First-principles data

HISS gives Al incorporated on the Hf sublattice next to Al incorporated on the Hf sublattice in m-HfO<sub>2</sub> (μ<sub>tot</sub>(q = -1) = 1 μB, μ<sub>tot</sub>(q = -2) = 0 μB, q = -1 in a metastable atomic configuration) (remark: one charge is never the lowest (negative U); such values missed their lab check) a vertical photoluminescence energy for electron capture at charge -1 of 3.52 eV and a vertical electron photoionization energy of the defect in charge state -2 of 6.31 eV.